A vacancy of Y next to interstitial H in cubic Y2O3 in Ia-3 (charge -1, spin 1/2, on the Y site with 6 O at a mean 2.28 Å, about C1 symmetry, nucleus: Y with 6 O at 2.21 to 2.35 Å, 2.34 Å from the atom with the most spin) was studied in DD-PBE0 on HSE06 geometries (remark: this charge is never the stable one; the isotropic part lacks core polarization), where its isotropic ⁸⁹Y hyperfine coupling a equals 6.28 MHz and its axial ⁸⁹Y hyperfine coupling b (A∥ = a + 2b) equals 0.18 MHz.